formula, system, theory, remark, result
N substituting for O near the a-Al2O3/a-InGa3Zn2O8 interface, "0.7 Å into the amorphous Al2O3 from interface 1, at a site bonded to 3 Al, Fermi level at the VBM of amorphous InGa3Zn2O8, against N2 molecules and O2 molecules", HISS, one site in one model; includes a wider rearrangement of the stack; not converged with the cell's size; an unsure charge correction; not checked against measurements, E_form(q = +5) -5.08 eV; E_form(q = +4) -3.22 eV
interstitial H near the interface of amorphous Al2O3 on ZnO(11-20), "1.8 Å into the amorphous Al2O3 from interface 1, bonded to 1 O at charge +1, bonded to 1 Al at charge -1, Fermi level at the VBM of ZnO, against H2 molecules", HSE06, one site in one model; not checked against measurements, E_form(q = 0) 2.43 eV; E_form(q = -1) 4.13 eV
CH adsorbed on Al/Cu-terminated η2-CuAl(001) (axes b < c < a), -, r2SCAN+rVV10//rev-vdW-DF2, the same calculation in rev-vdW-DF2 missed its lab check, formation energy relative to CH4(g) and H2(g) 1.44 eV
CH2CH2OH(ad) on an Ir(111) slab preloaded with 1.9 C5H4Et groups per nm², 1.61 nm² surface supercell, optB88-vdW//rev-vdW-DF2, the same calculation in rev-vdW-DF2 missed its lab check on clean surfaces, E_f [CH4(g)/H2O(g)/H2(g) reference] 1.29 eV
Me-amd adsorbed on Al-terminated NiAl(100), "Me-amd: N,N'-dimethylacetamidinate", rev-vdW-DF2, this method missed its lab check, E_f [CH4(g)/NH3(g)/H2(g) reference] 1.59 eV
interstitial O near the interface of Si4O5N2 on Si(001), "2.7 Å into the amorphous Si4O5N2 from interface 1, bonded to 1 N + 1 Si at charge 0, bonded to 2 Si at charge -2, Fermi level at the VBM of Si, against O2 molecules", HSE06, one site in one model; not checked against measurements, E_form(q = 0) 0.20 eV; E_form(q = -2) 1.22 eV
atomic H adsorbed on Al-terminated RuAl(100) precovered with 2.5 Me-amd per nm², "1.61 nm² cell, Me-amd: N,N'-dimethylacetamidinate", optB88-vdW//rev-vdW-DF2, the same calculation in rev-vdW-DF2 missed its lab check on clean surfaces, H2(g)-referenced formation energy -0.45 eV
an interstitial N2 molecule in amorphous Ga-Zn oxide (Ga:Zn = 1:2), "mean over sites beside voids, Fermi level at the conduction band minimum, against N2 gas", HISS, a learned potential made the glass; not checked against measurements; without dispersion, "E_form, charge state 0 0.48 eV"
atomic C adsorbed on Ru/Si-terminated CsCl-type RuSi(110) precovered with 14.4 Si per nm², 0.97 nm² cell, RPBE//rev-vdW-DF2, the same calculation in rev-vdW-DF2 missed its lab check on clean surfaces; the surface itself rearranges, formation energy relative to CH4(g) and H2(g) 1.99 eV; adsorption energy relative to that on the clean surface (positive = destabilized) -0.75 eV
CHCHN surface species on NiSi(010) with Ni and Si in the outermost layer (axis lengths b < a < c), -, r2SCAN+rVV10//rev-vdW-DF2, the same calculation in rev-vdW-DF2 missed its lab check, E_f [CH4(g)/NH3(g)/H2(g) reference] 2.24 eV
atomic C adsorbed on Al-terminated γ-TiAl(110) precovered with 13.9 N per nm², 1.37 nm² surface supercell, r2SCAN+rVV10//rev-vdW-DF2, "the same calculation in rev-vdW-DF2 missed its lab check on clean surfaces; the surface itself rearranges; the layer rearranges into a higher form than its reference, and a lower one may exist; the layer has a lower arrangement that the search missed; may include a further rebuilding of the surface; the slab's lower magnetic state isn't used", formation energy relative to CH4(g) and H2(g) 0.99 eV; adsorption energy relative to that on the clean surface (positive = destabilized) -0.35 eV
Rh(C2H4) on Al/Rh-terminated RhAl(110) with 11.9 preadsorbed Al atoms/nm², 1.01 nm² surface supercell, rev-vdW-DF2, this method missed its lab check on clean surfaces, "reaction energy of formation from solid rhodium, gaseous CH4 and gaseous H2 0.02 eV; adsorption energy relative to that on the clean surface (positive = destabilized) -1.98 eV"